Computed values

Ta2BP (space group P63/mmc), (11-20) surface, 6.6 Å film; HSE06; calculated energy gap 0.00 eV